Computed values

PBEsol ΔSCF on r2SCAN+rVV10 geometries run on bare Ta(110) slab, Ti atom (in Cl2Ti; bonded to 2 Cl, and to 3 Ta of the surface) of the adsorbed product of the step TiCl3* → TiCl2* + Cl* (earlier: TiCl4 dissociates at its bond to Cl), coverage 0.81 per nm² (remark: its lab check passed, but had no case like this; may be in another magnetic state; its calibration, in a metal, may not carry over; the product may have lower forms; less sure for a transition metal in a compound) finished: BE(Ti 2p3/2) relative to the Fermi edge with single-line experimental calibration = 453.44 eV